Compound, Symmetry, Case, Theory, Result
(01-15) Ba2CoB6O12 surface, No. 148, "O-terminated, with O and O beneath", r2SCAN+U, height of occupied surface states above the valence-band maximum (VBM) 0.41 eV; surface LUMO depth below the bulk conduction band minimum 0.12 eV; directionally averaged tensile surface stress 0.6 N/m
(10-14) ScInO3 surface, No. 148, "O-terminated, with 2 O beneath", DFT (r2SCAN), height of occupied surface states above the valence-band maximum (VBM) 0.75 eV; surface LUMO depth below the bulk conduction band minimum 0.80 eV; directionally averaged tensile surface stress 1.2 N/m
MnHfO3, R-3, "(10-17) surface, ending in O over Mn, O and HfO", r2SCAN+U, height of occupied surface states above the valence-band maximum (VBM) 0.15 eV; surface LUMO depth below the bulk conduction band minimum 0.46 eV; directionally averaged tensile surface stress 0.6 N/m
(0001) RbCd(CO3)F surface, No. 187, "RbF-terminated, with CdCO3 beneath and, on the other side, CdCO3-terminated, with RbF beneath", DFT (r2SCAN), height of occupied surface states above the valence-band maximum (VBM) 0.32 eV; surface LUMO depth below the bulk conduction band minimum 0.15 eV; average isotropic surface stress (positive = tensile) 1.0 N/m